First-principles data

Compound; Space group; System; Method; Remark; Result
tetragonal CrAu₆In; P4/mmm; neutral antisite Au on the In sublattice (Au_In), 32 atoms/cell; r2SCAN; not the ground state; "N(E) within ~0.4 eV of EF 0.357 states/eV per atom; spin polarization ratio near the Fermi energy 3.59 %; total magnetization of the cell 17.18 Bohr magnetons; maximum site-projected spin moment 4.004 Bohr magnetons"
Zr3MoVRuSi3; Pm; -; LDA; -; "N(E) within ~0.4 eV of EF 0.909 states/eV per atom; maximum site-projected spin moment 0.000 Bohr magnetons"
Ba2Ga3Al; Fmmm; Zr substituting for Ba (next to 4 Al and 8 Ga), 1 in 8; PBEsol; -; N(E) within ~0.4 eV of EF 0.678 states/eV per atom
tetragonal V₈Se₃S; I4mm; -; rev-vdW-DF2; -; "N(E) within ~0.4 eV of EF 0.792 states/eV per atom; mixing enthalpy with respect to P4/nmm V₂Se and P4/nmm V₂S 0.098 meV per atom"
monoclinic Ba₇Au₂In₂; C2/m; neutral Ba vacancy (V_Ba) (site 1 of 3), 33 atoms/cell; MS-PBEl; doubtful: the average over energy may be far from the value at the Fermi level itself, and can even change the other way; N(E) within ~0.4 eV of EF 1.002 states/eV per atom
trigonal Ta₅NbC₆; P3̄m1; -; HSE06; -; N(E) within ~0.4 eV of EF 0.240 states/eV per atom
orthorhombic Ti₂Ta₂CoRu₃Al₈; Fmm2; -; r2SCAN; -; "N(E) within ~0.4 eV of EF 0.618 states/eV per atom; mixing enthalpy with respect to P4mm TiTaCo₂Al₄ and P4mm TiTaRu₂Al₄ 11.98 meV per atom"
D022 NbAl₃; I4/mmm; Cu-for-Al substitution (Cu_Al) (site 2 of 2), 1 out of 27; PBEsol; -; N(E) within ~0.4 eV of EF 0.261 states/eV per atom